formula, theory, remark, hole barrier [eV]
a-SiO2/SrY interface, r²SCAN with HSE06 band edges, a learned potential made the glass; doubtful, 6.305
"a-ZrO2/largely disordered ReTl interface, with 2 interfacial O atoms per nm²", r²SCAN with HSE06 band edges, a learned potential made the glass; doubtful, 3.431
BiS2 (10-1) contacted by hexagonal Co (10-10), r²SCAN+rVV10 with HSE06 band edges, this method failed a lab check: a barrier's change between two metals on one substrate, 0.89
a-Al2O3/crystalline NbTaN2 interface, r²SCAN with HSE06 band edges, a learned potential made the glass; doubtful, 3.713
4H-SiC–a-Dy0.7Hf0.3O1.65 interface, r²SCAN with hybrid band edges, a learned potential made the glass; 4f levels left out, 2.67
a-ZrO2/Sn3Ti interface, r²SCAN with HSE06 band edges, a learned potential made the glass; doubtful, 3.833
amorphous TiZnO3 on 4H-SiC, r²SCAN with hybrid band edges, a learned potential made the glass, 1.922
GaN–a-Al0.5Si0.5O0.7N0.7 interface, r²SCAN with hybrid band edges, a learned potential made the glass, 0.076
a-HfO2/IrZn interface, r²SCAN with HSE06 band edges, a learned potential made the glass; doubtful, 3.871
amorphous Al0.8Nb0.2O1.7 on 4H-SiC, r²SCAN with hybrid band edges, a learned potential made the glass, 2.939
GaN–a-Ta0.8Si0.2O2.4 interface, r²SCAN with hybrid band edges, a learned potential made the glass, 1.556
GaN–a-AlBO3 interface, r²SCAN with hybrid band edges, a learned potential made the glass, 1.738